Calculated properties

## Zn2AgAu2Sr (P-3m1), (11-20) slab, 6.7 Å thin film
HSE results
work function φ: 3.62 eV

## NiWTi2 (P4/mmm), (110) slab, 8.8 Å thin film
LDA results
work function φ: 4.21 eV

## tetragonal U3Si, (101) slab, 9.7 Å thin film
HSE03 results
work function φ: 3.47 eV

## SnCuAg2Se4 (I-42m), (100) slab, 14.2 Å thin film
GGA-PBEsol results
work function φ: 4.97 eV

## ZnPdRhY (F-43m), (110) slab, 11.4 Å thin film
r²SCAN results
work function φ: 3.61 eV

## Zr6CO2 (P-31m), (10-10) slab, 14.6 Å thin film
GGA-PBEsol results
work function φ: 3.12 eV

## PdPtLa2Mg4 (Amm2), (010) slab, 6.4 Å thin film
WC results
work function φ: 2.65 eV

## SrCuO4 (P-1), (001) surface, 12.2 Å film
r2SCAN+D3(BJ) results
work function φ: 5.07 eV

## Mo5Ta2 (I4/mmm), (001) slab, 11.1 Å thin film
SOGGA results
work function φ: 3.96 eV

## BiZr (P4/nmm), (001) slab, 12.6 Å thin film
GGA-PBEsol results
work function φ: 4.49 eV

## Ir4Rh (R-3m), (10-11) surface, 4.7 Å film
r²SCAN results
work function φ: 5.38 eV

## InZnSr3 (Cmcm), (001) slab, 8.5 Å thin film
r²SCAN results
work function φ: 2.93 eV

## HfB (Cmcm), (001) surface, 9.6 Å film
optB86b-vdW results
work function φ: 3.52 eV

## W5Ag3 (Immm), (100) surface, 8.3 Å film
GGA-PBEsol results
work function φ: 4.29 eV

## Au3Sb2 (Ibam), (010) slab, 17.0 Å thin film
HSE results
work function φ: 4.54 eV

## Sb2Te3, Cl_Te (3-fold site) in a sheet, 1/36 substitution
GGA-PBEsol results
remark: doubtful
work function φ: 4.23 eV

## Hf2WSi2 (P4/mbm), (100) surface, 16.5 Å film
GGA-PBEsol results
work function φ: 4.17 eV

## InCuY4 (P2_1/m), (100) slab, 10.4 Å thin film
GGA-PBEsol results
work function φ: 3.27 eV

## GaPdBa (P2_13), (001) slab, 10.2 Å thin film
HSE12 results
work function φ: 2.78 eV

## Al2Cu3Pd4 (P-3m1), (10-10) slab, 10.9 Å thin film
r²SCAN results
work function φ: 4.54 eV

## Au3Pt (I4/mmm), (100) slab, 10.3 Å thin film
GGA-PBEsol results
work function φ: 5.43 eV

## Ti5TaN6 (C2/m), (010) surface, 4.5 Å film
GGA-PBEsol results
work function φ: 3.31 eV

## Ti2ZrHfN4 (P4mm), (110) slab, 8.8 Å thin film
r2SCAN+rVV10 results
work function φ: 2.27 eV

## RuTi3 (Fm-3m), (110) slab, 11.0 Å thin film
HSE results
remark: doubtful: the cells may be in different spin or electronic states, so their differences needn't come from the stated change
work function φ: 4.04 eV

## IrNi (I41/amd), (001) surface, 7.5 Å film
r²SCAN results
work function φ: 5.39 eV

## Heusler ZrNi2Ga (Fm-3m), (110) surface, 10.7 Å film
GGA-PBEsol results
work function φ: 3.94 eV

## Pd2B (Pnnm), (001) slab, 7.8 Å thin film
r2SCAN+SOC results
work function φ: 4.96 eV

## CuAuPd3 (C2/c), (001) slab, 8.9 Å thin film
MS-PBEl results
work function φ: 5.08 eV

## IrRh3 (Pmmm), (110) surface, 8.8 Å film
HSEsol+SOC results
work function φ: 5.28 eV

## InNiNb4C2 (P-6m2), (11-20) slab, 7.8 Å thin film
HSE results
work function φ: 3.47 eV

## ZrZn2Sb (I-4m2), (100) surface, 6.0 Å film
GGA-PBEsol results
work function φ: 4.08 eV

## In2Ca4O (I4_1/amd), (001) slab, 13.7 Å thin film
HISS results
work function φ: 3.20 eV